Q: What does PBEsol (partly with r2SCAN force constants) + T-matrix and Boltzmann transport give for gallium vacancies in alpha-gallium oxide (charge state -3, free-carrier scattering neglected, directionally averaged) (remark: the same calculation in r2SCAN missed its lab check on dopants that give free carriers; the defect's scattering is probably a little low; the change in the bonds probably reaches beyond the atoms calculated; a lower structure may have been missed; this charge state may not be the stable one)?
A: The 300 K lattice thermal conductivity at a defect density of 1E17 cm-3 is 15.2 W m⁻¹ K⁻¹, the lattice thermal conductivity (LTC) with 1 × 10^18 defects/cm^3 at T = 300 K is 15.2 W m⁻¹ K⁻¹, the κ_L at 300 K with 1 × 10¹⁹ defects/cm³ is 14.8 W m⁻¹ K⁻¹, the phonon thermal conductivity at 300 K and a defect density of 1 × 10²⁰ cm⁻³ is 12.4 W m⁻¹ K⁻¹ and the κ_L at 300 K with 1 × 10²¹ defects/cm³ is 6.78 W m⁻¹ K⁻¹.

Task: estimate the HSE06 (partly with r2SCAN force constants) + T-matrix and Boltzmann transport result for Si at an interstitial site (Si_i) in wurtzite aluminum nitride in P63mc (charge state +2, free-carrier scattering neglected, defect concentration 1 × 10²⁰ cm⁻³, directionally averaged) (remark: the same calculation in r2SCAN missed its lab check on dopants that give free carriers; the defect's scattering is probably a little low; rough, as a distortion around the defect is nearly unstable).
Answer: lattice thermal conductivity at 300 K with a boundary scattering length of 20 nm 24.5 W m⁻¹ K⁻¹, lattice thermal conductivity at 300 K with a boundary scattering length of 100 nm 47.2 W m⁻¹ K⁻¹ and lattice thermal conductivity at 300 K with a boundary scattering length of 1000 nm 76.7 W m⁻¹ K⁻¹

Q: What does HSE06 (partly with r2SCAN force constants) + T-matrix and Boltzmann transport give for Na on Ga's site in zinc-blende GaP in F-43m (charge -2, no free-carrier scattering) (remark: the same calculation in r2SCAN missed its lab check on dopants that give free carriers; the defect's scattering is probably a little low)?
A: The 300 K lattice thermal conductivity at a defect density of 1E17 cm-3 is 112 W m⁻¹ K⁻¹, the lattice thermal conductivity (LTC) with 1 × 10^18 defects/cm^3 at T = 300 K is 103 W m⁻¹ K⁻¹, the κ_L at 300 K with 1 × 10¹⁹ defects/cm³ is 71.3 W m⁻¹ K⁻¹, the phonon thermal conductivity at 300 K and a defect density of 1 × 10²⁰ cm⁻³ is 35.9 W m⁻¹ K⁻¹ and the κ_L at 300 K with 1 × 10²¹ defects/cm³ is 14.1 W m⁻¹ K⁻¹.

Task: estimate the r2SCAN + T-matrix and Boltzmann transport result for Zr on C's site in 3C-SiC in F-43m (neutral, Zr relaxed off the site, like an interstitial beside a vacancy, 1e20 defects/cm³) (remark: this method missed its lab check; may not be converged in the phonon mesh).
Answer: lattice thermal conductivity κ_L at 300 K in the mass-only approximation for defect scattering 216 W m⁻¹ K⁻¹ and phonon thermal conductivity at 300 K with defect-induced force-constant changes but no mass difference 186 W m⁻¹ K⁻¹